HSE run on K2NiF4-type dicalcium germanate, +1.5% [110] uniaxial strain, lateral dimensions fixed finished: calculated E_g = 4.9 eV
PET-MAD-S 1.6 (machine-learned potential) run on Hf4Zr4Mo3WIr4 (P-43m), (001)-plane biaxial strain: +3% finished: average volume per atom = 19 Å³/atom